Crystal; Symmetry; Case; Functional; Remark; Result
SrSiCl6; Fm-3m; on the lattice of BaSiCl6; PBEsol+D3; doubtful; m_h* (harmonic average over directions) 2.688 m₀
orthorhombic RuFeNi₄ intermetallic; Pmmm; -; MACE-MPA-0 (machine-learned potential); -; average volume per atom 11.7 A^3/atom